r2SCAN+rVV10 predicts that an α-In2Se3-type monolayer of AlGaSe2Te (Se-Al-Te-Ga-Se from the bottom) (the polar form is the one with its fourfold metal below, lowest form kept from a search in a 1×2 cell, on the polar form's lattice, space group Cm) (remark: not checked against measurements; rough, as the gap is nearly or fully closed; the polar form is unstable; only roughly relaxed, and may have returned to the polar or another known form) has a magnitude of the electrostatic potential step across it of 0.59 V and a thickness between its outer atomic planes of 6.57 Å.